Within HSE, the (11-20) surface of AgZn2Ga [R3m] (7.3 Å film) is found to have a density of states within about 0.2 eV of the Fermi level of 0.272 states/eV per atom.

CsRbInBiI6 [R3] was studied in HSE, where its hole mass (harmonic mean over directions) equals 0.159 m_e.

Si substituting for Sn (site 2 of 3) in Sn3Ge11 [R3m] (1 in 9) was studied in BEEF-vdW, where its density of states within about 0.4 eV of the Fermi level equals 0.058 states/eV per atom.

Within HSE, BaCoNiP2 (100) [I-4m2, no. 119] (7.6 Å thick film) is found to have a work function of 3.57 eV.